Calculated properties

Co21Ge2B6 [Fm-3m] was studied in DFT (r2SCAN), where its elastic constant C11 equals 322 GPa, its elastic constant C12 equals 198 GPa and its elastic constant C44 equals 111 GPa.

Within DFT (r2SCAN), NbMnNi6 [P4/mmm] is found to have an elastic constant C11 of 292 GPa, an elastic constant C12 of 160 GPa, an elastic constant C13 of 162 GPa, an elastic constant C33 of 288 GPa, an elastic constant C44 of 132 GPa and an elastic constant C66 of 128 GPa.